{"formula": "AuHf6Pd2W3", "sg": "Cmmm, no. 65", "xc": "SOGGA", "ΔH_f [eV atom⁻¹]": -0.3}
{"formula": "TaCuGaAl", "sg": "Pmmm", "xc": "PBEsol", "ΔH_f [eV atom⁻¹]": -0.2}
{"formula": "V4AuSiC2", "sg": "P-6m2", "xc": "PBEsol", "ΔH_f [eV atom⁻¹]": -0.5}
{"formula": "ClIMgO2PbSr", "sg": "Cm, no. 8", "xc": "optB88-vdW", "remark": "doubtful: it includes the strain energy of another functional's geometry", "ΔH_f [eV atom⁻¹]": -2.2}
{"formula": "AlBaGaPo4", "sg": "I222, no. 23", "xc": "TM", "ΔH_f [eV atom⁻¹]": -0.6}
{"formula": "Sb3Al2PAs4", "sg": "R3m", "xc": "WC", "remark": "doubtful: it includes the strain energy of another functional's geometry", "ΔH_f [eV atom⁻¹]": 0.1}
{"formula": "CdCl6Cs2Sn", "sg": "Fm-3m, no. 225", "xc": "WC", "ΔH_f [eV atom⁻¹]": -1.6}
{"formula": "Be3Hg5S6Se2", "sg": "P3m1, no. 156", "xc": "r2SCAN+rVV10", "remark": "doubtful: it includes the strain energy of another functional's geometry", "ΔH_f [eV atom⁻¹]": -0.4}
{"formula": "BeZn4S4Te", "sg": "R3m", "xc": "PBEsol", "ΔH_f [eV atom⁻¹]": -0.7}
{"formula": "AuB4Ba2Pt2Rh", "sg": "C222, no. 21", "xc": "PET-OMat-S (machine-learned potential)", "ΔH_f [eV atom⁻¹]": -0.2}
{"formula": "Ni2Sc2Te", "sg": "P-6m2, no. 187", "xc": "PBEsol", "ΔH_f [eV atom⁻¹]": -0.7}
{"formula": "PtAlSi", "sg": "F-43m", "xc": "HSE06", "ΔH_f [eV atom⁻¹]": -0.8}